Calculated properties

| Compound | Space group | Case | Method | Result |
|---|---|---|---|---|
| LuMoO4Br | No. 2 | - | HSE06 hybrid DFT | largest O–ligand distance in the first coordination shell 1.809 angstrom |
| Mg3V2O8 | No. 64 | (100) plane strained biaxially by +1.5% | r2SCAN meta-GGA | largest O–ligand distance in the first coordination shell 1.803 angstrom; strain perpendicular to the (100) plane -0.968 % |
| CaIrO3-type MgGeO3 | - | +1.5% axial strain in the [010] direction | r2SCAN meta-GGA | largest O–ligand distance in the first coordination shell 2.039 angstrom; mean lateral strain ε_lat -0.212 % |